Computed values

Q: What does ωB97M-V//ωB97X-D3(BJ) give for the gas-phase dissociative ionization e⁻ + Ta(allyl)Cl4 → Ta(allyl)Cl3⁺ + Cl + 2 e⁻ (remark: not checked against measurements)?
A: The thermochemical threshold Eth(0 K) is 10.33 eV.

Q: What does r2SCAN-D4//ωB97X-D3(BJ) give for the gas-phase dissociative ionization e⁻ + Si(NHtBu) → Si + NHtBu⁺ (rearranged) + 2 e⁻ (remark: not checked against measurements)?
A: The thermochemical threshold Eth(0 K) is 9.11 eV.

Task: estimate the r2SCAN-D4//ωB97X-D3(BJ) result for the loss of O⁻ from COI2 on gas-phase electron attachment to leave neutral CI2 (remark: not checked against measurements).
Answer: thermochemical threshold Eth(0 K) 5.96 eV

Task: estimate the ωB97M-V//ωB97X-D3(BJ) result for the pyridine-loss channel leading to BBr3⁻ in gas-phase DEA to BBr3·py (py: pyridine) (remark: not checked against measurements).
Answer: thermochemical threshold Eth(0 K) 0.45 eV

Q: What does B2GP-PLYP-D3(BJ)//ωB97X-D3(BJ) give for the gas-phase dissociative electron attachment e⁻ + Ti(OtBu)3 → Ti(OtBu)2⁻ + OtBu (remark: not checked against measurements; spin-contaminated)?
A: The thermochemical threshold Eth(0 K) is 4.36 eV.

Task: estimate the ωB97M-V//ωB97X-D3(BJ) result for the gas-phase dissociative ionization e⁻ + RhCp(NCMe) → Rh(NCMe)⁺ (rearranged) + Cp + 2 e⁻ (NCMe: acetonitrile) (remark: not checked against measurements).
Answer: thermochemical threshold Eth(0 K) 9.07 eV

Task: estimate the B2GP-PLYP-D3(BJ)//ωB97X-D3(BJ) result for the gas-phase electron-impact dissociative ionization e + CF3CF=CHF → CHFCFCF2⁺ + F + 2e (parent molecule: (Z)-1,2,3,3,3-pentafluoropropene) (remark: this method's mean absolute error is over its lab check's limit).
Answer: thermochemical threshold Eth(0 K) 12.86 eV

Task: estimate the PBE0-D3(BJ)//ωB97X-D3(BJ) result for the gas-phase dissociative ionization e⁻ + In(CH2SiMe3)Cl2 → InCl2⁺ + CH2SiMe3 + 2 e⁻ (remark: not checked against measurements).
Answer: thermochemical threshold Eth(0 K) 10.80 eV

Q: What does PBE0-D3(BJ)//ωB97X-D3(BJ) give for the gas-phase dissociative ionization e⁻ + Se(OH)(OEt) → Se(OEt)⁺ + OH + 2 e⁻ (remark: not checked against measurements)?
A: The thermochemical threshold Eth(0 K) is 11.28 eV.

Q: What does PBE0-D3(BJ)//ωB97X-D3(BJ) give for the gas-phase ion-pair formation e⁻ + MeOCH2CH2OMe → CH3OCH2CH2OCH2⁺ (rearranged) + H⁻ + e⁻ (parent molecule: 1,2-dimethoxyethane) (remark: not checked against measurements)?
A: The thermochemical threshold Eth(0 K) is 9.55 eV.

Q: What does B2GP-PLYP-D3(BJ)//ωB97X-D3(BJ) give for the gas-phase dissociative electron attachment e⁻ + MnMe(CO)3 → Mn(CO)3⁻ + CH3 (remark: not checked against measurements; the double hybrid and the other functionals disagree; a ground state's spin is unsure)?
A: The thermochemical threshold Eth(0 K) is 2.35 eV.

Q: What does B2GP-PLYP-D3(BJ)//ωB97X-D3(BJ) give for dissociative electron capture by gaseous C2F5COF to form the CF2CFO⁻ anion and neutral CF3 (parent molecule: pentafluoropropionyl fluoride) (remark: not checked against measurements)?
A: The thermochemical threshold Eth(0 K) is 1.45 eV.